First-principles data

According to G0W0@ωB97X-D3(BJ)//ωB97X-D3(BJ), gaseous SiHI2 (name: diiodosilyl radical) (remark: not checked against measurements) has an electron binding energy of occupied level 1, numbered downward from the highest with degenerate levels taken together of 8.5 eV, an electron binding energy of occupied level 2, numbered downward from the highest with degenerate levels taken together of 9.9 eV, an electron binding energy of occupied level 3, numbered downward from the highest with degenerate levels taken together of 10.1 eV, an electron binding energy of occupied level 4, numbered downward from the highest with degenerate levels taken together of 10.3 eV, an electron binding energy of occupied level 5, numbered downward from the highest with degenerate levels taken together of 10.8 eV and an electron binding energy of occupied level 6, numbered downward from the highest with degenerate levels taken together of 11.3 eV.
At the G0W0@ωB97X-D3(BJ)//ωB97X-D3(BJ) level, gaseous pyridazine shows an electron binding energy of occupied level 1, numbered downward from the highest with degenerate levels taken together of 9.4 eV, an electron binding energy of occupied level 2, numbered downward from the highest with degenerate levels taken together of 10.7 eV, an electron binding energy of occupied level 3, numbered downward from the highest with degenerate levels taken together of 11.1 eV, an electron binding energy of occupied level 4, numbered downward from the highest with degenerate levels taken together of 11.6 eV, an electron binding energy of occupied level 5, numbered downward from the highest with degenerate levels taken together of 14.6 eV and an electron binding energy of occupied level 6, numbered downward from the highest with degenerate levels taken together of 14.6 eV.
At the G0W0@ωB97X-D3(BJ)//ωB97X-D3(BJ) level, gaseous GeMe3Br (name: bromotrimethylgermane) shows an electron binding energy of occupied level 1, numbered downward from the highest with degenerate levels taken together of 10.1 eV, an electron binding energy of occupied level 2, numbered downward from the highest with degenerate levels taken together of 11.3 eV, an electron binding energy of occupied level 3, numbered downward from the highest with degenerate levels taken together of 11.4 eV, an electron binding energy of occupied level 4, numbered downward from the highest with degenerate levels taken together of 14.3 eV, an electron binding energy of occupied level 5, numbered downward from the highest with degenerate levels taken together of 14.8 eV and an electron binding energy of occupied level 6, numbered downward from the highest with degenerate levels taken together of 16.5 eV.
According to G0W0@ωB97X-D3(BJ)//ωB97X-D3(BJ), gaseous AlMe2(OH2) (name: aquadimethylaluminium) (remark: not checked against measurements) has an electron binding energy of occupied level 1, numbered downward from the highest with degenerate levels taken together of 6.3 eV, an electron binding energy of occupied level 2, numbered downward from the highest with degenerate levels taken together of 9.4 eV, an electron binding energy of occupied level 3, numbered downward from the highest with degenerate levels taken together of 9.7 eV, an electron binding energy of occupied level 4, numbered downward from the highest with degenerate levels taken together of 11.3 eV, an electron binding energy of occupied level 5, numbered downward from the highest with degenerate levels taken together of 11.8 eV and an electron binding energy of occupied level 6, numbered downward from the highest with degenerate levels taken together of 13.2 eV.
According to G0W0@ωB97X-D3(BJ)//ωB97X-D3(BJ), gaseous ReH2 (name: rhenium dihydride) (remark: not checked against measurements; a ground state's spin is unsure) has an electron binding energy of occupied level 1, numbered downward from the highest with degenerate levels taken together of 8.8 eV, an electron binding energy of occupied level 2, numbered downward from the highest with degenerate levels taken together of 9.9 eV, an electron binding energy of occupied level 3, numbered downward from the highest with degenerate levels taken together of 10.4 eV, an electron binding energy of occupied level 4, numbered downward from the highest with degenerate levels taken together of 10.6 eV, an electron binding energy of occupied level 5, numbered downward from the highest with degenerate levels taken together of 11.1 eV and an electron binding energy of occupied level 6, numbered downward from the highest with degenerate levels taken together of 11.3 eV.
At the G0W0@ωB97X-D3(BJ)//ωB97X-D3(BJ) level, gaseous Ir(acac)(C4H6) (name: (acetylacetonato)(butadiene)iridium) (remark: not checked against measurements) shows an electron binding energy of occupied level 1, numbered downward from the highest with degenerate levels taken together of 7.2 eV, an electron binding energy of occupied level 2, numbered downward from the highest with degenerate levels taken together of 7.7 eV, an electron binding energy of occupied level 3, numbered downward from the highest with degenerate levels taken together of 8.5 eV, an electron binding energy of occupied level 4, numbered downward from the highest with degenerate levels taken together of 9.3 eV, an electron binding energy of occupied level 5, numbered downward from the highest with degenerate levels taken together of 9.4 eV and an electron binding energy of occupied level 6, numbered downward from the highest with degenerate levels taken together of 11.0 eV.
According to G0W0@ωB97X-D3(BJ)//ωB97X-D3(BJ), gaseous C6HF5 (name: pentafluorobenzene) has an electron binding energy of occupied level 1, numbered downward from the highest with degenerate levels taken together of 9.9 eV, an electron binding energy of occupied level 2, numbered downward from the highest with degenerate levels taken together of 10.2 eV, an electron binding energy of occupied level 3, numbered downward from the highest with degenerate levels taken together of 13.1 eV, an electron binding energy of occupied level 4, numbered downward from the highest with degenerate levels taken together of 14.2 eV, an electron binding energy of occupied level 5, numbered downward from the highest with degenerate levels taken together of 14.5 eV and an electron binding energy of occupied level 6, numbered downward from the highest with degenerate levels taken together of 15.1 eV.
At the G0W0@ωB97X-D3(BJ)//ωB97X-D3(BJ) level, gaseous CoCl2(thf) (name: dichloro(tetrahydrofuran)cobalt) (remark: not checked against measurements) shows an electron binding energy of occupied level 1, numbered downward from the highest with degenerate levels taken together of 9.9 eV, an electron binding energy of occupied level 2, numbered downward from the highest with degenerate levels taken together of 10.2 eV, an electron binding energy of occupied level 3, numbered downward from the highest with degenerate levels taken together of 10.4 eV, an electron binding energy of occupied level 4, numbered downward from the highest with degenerate levels taken together of 10.5 eV, an electron binding energy of occupied level 5, numbered downward from the highest with degenerate levels taken together of 10.9 eV and an electron binding energy of occupied level 6, numbered downward from the highest with degenerate levels taken together of 11.0 eV.
According to G0W0@ωB97X-D3(BJ)//ωB97X-D3(BJ), gaseous GaF2I (name: difluoroiodogallium) has an electron binding energy of occupied level 1, numbered downward from the highest with degenerate levels taken together of 11.0 eV.
According to G0W0@ωB97X-D3(BJ)//ωB97X-D3(BJ), gaseous IrF(NH2) (name: amidofluoroiridium) (remark: not checked against measurements; a ground state's spin is unsure) has an electron binding energy of occupied level 1, numbered downward from the highest with degenerate levels taken together of 8.8 eV, an electron binding energy of occupied level 2, numbered downward from the highest with degenerate levels taken together of 9.3 eV, an electron binding energy of occupied level 3, numbered downward from the highest with degenerate levels taken together of 9.3 eV, an electron binding energy of occupied level 4, numbered downward from the highest with degenerate levels taken together of 9.8 eV, an electron binding energy of occupied level 5, numbered downward from the highest with degenerate levels taken together of 10.3 eV and an electron binding energy of occupied level 6, numbered downward from the highest with degenerate levels taken together of 12.2 eV.
According to G0W0@ωB97X-D3(BJ)//ωB97X-D3(BJ), gaseous SiI3 (name: triiodosilyl radical) (remark: not checked against measurements) has an electron binding energy of occupied level 1, numbered downward from the highest with degenerate levels taken together of 8.4 eV, an electron binding energy of occupied level 2, numbered downward from the highest with degenerate levels taken together of 9.7 eV, an electron binding energy of occupied level 3, numbered downward from the highest with degenerate levels taken together of 10.0 eV, an electron binding energy of occupied level 4, numbered downward from the highest with degenerate levels taken together of 10.5 eV, an electron binding energy of occupied level 5, numbered downward from the highest with degenerate levels taken together of 11.2 eV and an electron binding energy of occupied level 6, numbered downward from the highest with degenerate levels taken together of 11.7 eV.
According to G0W0@ωB97X-D3(BJ)//ωB97X-D3(BJ), gaseous SiMeBr2 (name: dibromo(methyl)silicon) (remark: not checked against measurements) has an electron binding energy of occupied level 1, numbered downward from the highest with degenerate levels taken together of 8.5 eV, an electron binding energy of occupied level 2, numbered downward from the highest with degenerate levels taken together of 10.7 eV, an electron binding energy of occupied level 3, numbered downward from the highest with degenerate levels taken together of 11.0 eV, an electron binding energy of occupied level 4, numbered downward from the highest with degenerate levels taken together of 11.1 eV, an electron binding energy of occupied level 5, numbered downward from the highest with degenerate levels taken together of 11.6 eV and an electron binding energy of occupied level 6, numbered downward from the highest with degenerate levels taken together of 12.0 eV.
According to G0W0@ωB97X-D3(BJ)//ωB97X-D3(BJ), gaseous Si(SiH3)F (name: fluoro(silyl)silicon) has an electron binding energy of occupied level 1, numbered downward from the highest with degenerate levels taken together of 8.7 eV, an electron binding energy of occupied level 2, numbered downward from the highest with degenerate levels taken together of 12.6 eV, an electron binding energy of occupied level 3, numbered downward from the highest with degenerate levels taken together of 13.3 eV, an electron binding energy of occupied level 4, numbered downward from the highest with degenerate levels taken together of 15.9 eV, an electron binding energy of occupied level 5, numbered downward from the highest with degenerate levels taken together of 17.8 eV and an electron binding energy of occupied level 6, numbered downward from the highest with degenerate levels taken together of 18.7 eV.
At the G0W0@ωB97X-D3(BJ)//ωB97X-D3(BJ) level, gaseous Mo(PF3)3 (name: tris(trifluorophosphine)molybdenum) (remark: not checked against measurements) shows an electron binding energy of occupied level 1, numbered downward from the highest with degenerate levels taken together of 8.7 eV, an electron binding energy of occupied level 2, numbered downward from the highest with degenerate levels taken together of 8.9 eV, an electron binding energy of occupied level 3, numbered downward from the highest with degenerate levels taken together of 12.7 eV, an electron binding energy of occupied level 4, numbered downward from the highest with degenerate levels taken together of 13.5 eV, an electron binding energy of occupied level 5, numbered downward from the highest with degenerate levels taken together of 15.3 eV and an electron binding energy of occupied level 6, numbered downward from the highest with degenerate levels taken together of 15.7 eV.
At the G0W0@ωB97X-D3(BJ)//ωB97X-D3(BJ) level, gaseous ZnI (name: zinc monoiodide) (remark: not checked against measurements) shows an electron binding energy of occupied level 1, numbered downward from the highest with degenerate levels taken together of 8.4 eV, an electron binding energy of occupied level 2, numbered downward from the highest with degenerate levels taken together of 9.7 eV, an electron binding energy of occupied level 3, numbered downward from the highest with degenerate levels taken together of 11.2 eV, an electron binding energy of occupied level 4, numbered downward from the highest with degenerate levels taken together of 12.0 eV, an electron binding energy of occupied level 5, numbered downward from the highest with degenerate levels taken together of 17.9 eV and an electron binding energy of occupied level 6, numbered downward from the highest with degenerate levels taken together of 20.7 eV.
At the G0W0@ωB97X-D3(BJ)//ωB97X-D3(BJ) level, gaseous ZrMeCl (name: chloro(methyl)zirconium) (remark: not checked against measurements; a ground state's spin is unsure) shows an electron binding energy of occupied level 1, numbered downward from the highest with degenerate levels taken together of 7.0 eV, an electron binding energy of occupied level 2, numbered downward from the highest with degenerate levels taken together of 7.2 eV, an electron binding energy of occupied level 3, numbered downward from the highest with degenerate levels taken together of 9.8 eV, an electron binding energy of occupied level 4, numbered downward from the highest with degenerate levels taken together of 11.6 eV, an electron binding energy of occupied level 5, numbered downward from the highest with degenerate levels taken together of 12.3 eV and an electron binding energy of occupied level 6, numbered downward from the highest with degenerate levels taken together of 13.9 eV.